Computed values

We ran DLPNO-CCSD(T)/CBS//B3LYP-D4 plus ωB97M-V/SMD solvation on the reaction in which H2O2 in water oxidizes the aluminum–phosphorus bond of the AlP model cluster AlCl2(H2O)-PH2 (3 further explicit waters, etchant at 1 mol/L, multistep oxidation) (remark: this method missed its lab check; the metal has fewer neighbors than in many solids, so may react far more easily than its film; the metal may hold too few waters; ωB97M-V's barriers on metals are below measured ones) and found that its Gibbs energy barrier at 25 °C (largest rise from the reactants or any minimum reached first) is 65.5 kJ/mol and its log10 of the Eyring rate per bond in s⁻¹ (25 °C, 1 mol/L of etchant) is 1.3.

We ran LC-ωPBE-D3(BJ)/SMD//B3LYP-D4 on Ge–Si bond cleavage in GeH2(OH)-SiH3 (SiGe cluster model) by HF2⁻ and NH4⁺ in aqueous solution (3 further explicit waters, etchant at 1 mol/L, its parts already together, direct path with no adduct) (remark: this method missed its lab check; ωB97M-V's barriers for Ge and SiGe are far above those from measured etch rates) and found that its Gibbs energy barrier at 25 °C (largest rise from the reactants or any minimum reached first) is 162.8 kJ/mol and its log10 of the Eyring rate per bond in s⁻¹ (25 °C, 1 mol/L of preassociated etchant) is -15.7.